{"formula": "LaRu₂As₂", "sg": "I4/mmm, No. 139", "case": "r2SCAN structure", "xc": "r2SCAN + Boltzmann transport with a constant mean free path", "remark": "this method missed its lab check; the bands' parts of the mean Hall coefficient nearly cancel, so unequal scattering could change even its sign; so anisotropic that a polycrystal's value can lie far from the mean", "ordinary weak-field Hall coefficient at 295 K (negative if electron-like) (field along a) [×10⁻¹⁰ m³/C]": 1.89, "ordinary weak-field Hall coefficient at 295 K (negative if electron-like) (field along c) [×10⁻¹⁰ m³/C]": -5.25, "ordinary weak-field Hall coefficient at 295 K (negative if electron-like) (averaged over directions) [×10⁻¹⁰ m³/C]": -0.486}